{"formula": "bare Cu(111)", "case": "surface Cu atom (bonded to 9 Cu, and to Al of the adsorbate; level with the adsorbate-free surface's top heavy atom; one of 3 alike) beside intact adsorbed AlCl, coverage 1.14 per nm²", "xc": "r2SCAN on r2SCAN+rVV10 geometries", "ground-state QTAIM charge of Cu [e]": -0.33, "net Bader charge of the core-ionized copper atom, core-hole charge included [e]": 0.20}